Calculated properties

formula, case, functional, remark, result
amorphous InGaZnO4 cooled from the melt at 3 K/ps, "O atom (neighbours Zn at 1.92 Å (which has 4 O), Zn at 1.94 Å (4 O), Zn at 2.12 Å (4 O), In at 2.12 Å (5 O)), pristine structure from quench run 4, 1 eV line broadening, absolute energy scale set by the measured peak of ZnO", r²SCAN with a full core hole, not checked against measurements; a learned potential made the glass, σ_peak of the O K-edge absorption (single peak) 1.34 Mb
a-InGaO (In:Ga = 3:1), "O atom (neighbours Ga at 1.86 Å (which has 4 O), Ga at 1.92 Å (5 O), In at 2.14 Å (6 O)), pristine structure from quench run 2, 1 eV line broadening, absolute energy scale set by the measured peak of ZnO", r²SCAN with a full core hole, not checked against measurements; a learned potential made the glass, "O K-edge XANES peak height (absolute cross section, peak 1 of 4) 1.01 Mb; O K-edge XAS peak cross-section (peak 2 of 4) 0.78 Mb; σ_peak (O K-edge XAS, peak 3 of 4) 0.67 Mb; O K-edge absorption cross section at the 4th of 4 peaks 0.63 Mb"